Co7Si in Fmm2
functional: DFT-r2SCAN
maximum atomic magnetic moment μ_max: 1.81 Bohr magnetons
μ_0M_s: 1.55 T
magnitude of the spin polarization at the Fermi level: 66 %
energy of the lowest non-ferromagnetic order relative to the ferromagnetic state: 91 meV per magnetic atom

Na2CuP in Cmcm
functional: r²SCAN+rVV10
net magnetization: 0.00 μB per atom

CaZrO in P4/nmm
functional: DFT-r2SCAN
calculated bandgap: 0.00 eV

Ru3B4 in Immm
functional: DFT-r2SCAN
mean atomic volume: 9.2 Å^3/atom

mackinawite (FeS) in P4/nmm
functional: BEEF-vdW
volumetric mass density: 3.85 g/cm³
density of states at the Fermi level: 0.17 per eV per atom
experimental value: density = 4.3 g/cm³ (mackinawite, natural mineral, minor Ni, calculated from X-ray cell)

Co₃Cu₅ in R3̄m
functional: DFT-r2SCAN
remark: the magnetic order is undecided
net magnetization: 0.67 μB per atom

CrRuSbO₇ in Pc
functional: r²SCAN+U+rVV10
net magnetization: 0.26 μB per atom

Re(NH₃)₂O(OH)₂·2H₂O in C2/m
functional: r²SCAN+rVV10
modulus of rigidity: 16 GPa
E: 43 GPa